First-principles data

Sr$_{3}$LaAgMn$_{2}$O$_{9}$ in P321, no. 150, temperature: 300 by Boltzmann equation in r²SCAN+U => average frequency-normalised phonon broadening at 300 K at the r2SCAN+U level 2.7 %, wave-like tunneling fraction of the lattice thermal conductivity at 300 K from the Boltzmann transport equation with r2SCAN+U 25.56 %
Ag2Zn2Fe(PO4)3 in C2/c, temperature: 300 by Boltzmann equation in r²SCAN+U => average frequency-normalised phonon broadening at 300 K at the r2SCAN+U level 4.1 %, wave-like tunneling fraction of the lattice thermal conductivity at 300 K from the Boltzmann transport equation with r2SCAN+U 44.12 %
MnVF4 in P2/m, temperature: 300 by Boltzmann equation in r²SCAN+U => average frequency-normalised phonon broadening at 300 K at the r2SCAN+U level 2.3 %, wave-like tunneling fraction of the lattice thermal conductivity at 300 K from the Boltzmann transport equation with r2SCAN+U 10.76 %
Lu2Bi2Ti3O12 in P21/c, temperature: 300 by Boltzmann equation in r²SCAN+U => average frequency-normalised phonon broadening at 300 K at the r2SCAN+U level 3.6 %, wave-like tunneling fraction of the lattice thermal conductivity at 300 K from the Boltzmann transport equation with r2SCAN+U 30.33 %
KTP-type TlTiO(AsO$_{4}$), temperature: 300 by Boltzmann equation in r²SCAN+U => average frequency-normalised phonon broadening at 300 K at the r2SCAN+U level 3.9 %, fraction of the lattice thermal conductivity from wave-like tunneling at 300 K in r2SCAN with a Hubbard U correction 64 %
NiTe$_{2}$O$_{5}$ in Pnma, no. 62, temperature: 300 by Boltzmann equation in r²SCAN+U => average frequency-normalised phonon broadening at 300 K at the r2SCAN+U level 3.0 %, fraction of the lattice thermal conductivity from wave-like tunneling at 300 K in r2SCAN with a Hubbard U correction 24 %
nickel oxide Ni$_{9}$O$_{14}$ in P$\bar{1}$, no. 2 by Boltzmann equation in r²SCAN+U => average frequency-normalised phonon broadening at 300 K at the r2SCAN+U level 0.8 %
TbBiV2W2O12 in Pc, temperature: 300 by Boltzmann equation in r²SCAN+U => average frequency-normalised phonon broadening at 300 K at the r2SCAN+U level 2.0 %, wave-like tunneling fraction of the lattice thermal conductivity at 300 K from the Boltzmann transport equation with r2SCAN+U 14.95 %
magnesium iron fluoride MgFeF$_{4}$ in Cmmm, no. 65, temperature: 300 by Boltzmann equation in r²SCAN+U => average frequency-normalised phonon broadening at 300 K at the r2SCAN+U level 2.3 %, wave-like tunneling fraction of the lattice thermal conductivity at 300 K from the Boltzmann transport equation with r2SCAN+U 4.15 %
Cs$_{5}$Tl$_{3}$Ni$_{8}$Cr$_{12}$O$_{48}$ in R3, no. 146, temperature: 300 by Boltzmann equation in r²SCAN+U => average frequency-normalised phonon broadening at 300 K at the r2SCAN+U level 5.2 %, fraction of the lattice thermal conductivity from wave-like tunneling at 300 K in r2SCAN with a Hubbard U correction 79 %
lanthanum nickel hafnium oxide La$_{2}$NiHfO$_{6}$ in P2$_{1}$/c, no. 14, temperature: 300 by Boltzmann equation in r²SCAN+U => average frequency-normalised phonon broadening at 300 K at the r2SCAN+U level 2.8 %, wave-like tunneling fraction of the lattice thermal conductivity at 300 K from the Boltzmann transport equation with r2SCAN+U 10.95 %
barium copper oxide BaCu$_{3}$O$_{4}$ in Cmmm, no. 65, temperature: 300 by Boltzmann equation in r²SCAN+U => average frequency-normalised phonon broadening at 300 K at the r2SCAN+U level 2.6 %, wave-like tunneling fraction of the lattice thermal conductivity at 300 K from the Boltzmann transport equation with r2SCAN+U 6.43 %
pyrochlore Lu$_{2}$V$_{2}$O$_{7}$, temperature: 300 by Boltzmann equation in r²SCAN+U => average frequency-normalised phonon broadening at 300 K at the r2SCAN+U level 15.0 %
lutetium molybdenum oxide Lu$_{2}$Mo$_{2}$O$_{7}$ in I4$_{1}$/a, no. 88, temperature: 300 by Boltzmann equation in r²SCAN+U => average frequency-normalised phonon broadening at 300 K at the r2SCAN+U level 17.7 %
magnesium molybdate in I4$_{1}$32, no. 214, temperature: 300 by Boltzmann equation in r²SCAN+U => average frequency-normalised phonon broadening at 300 K at the r2SCAN+U level 3.5 %
barium manganese oxide Ba$_{4}$Mn$_{3}$O$_{10}$ in Cmce, no. 64, temperature: 300 by Boltzmann equation in r²SCAN+U => average frequency-normalised phonon broadening at 300 K at the r2SCAN+U level 1.8 %, wave-like tunneling fraction of the lattice thermal conductivity at 300 K from the Boltzmann transport equation with r2SCAN+U 12.50 %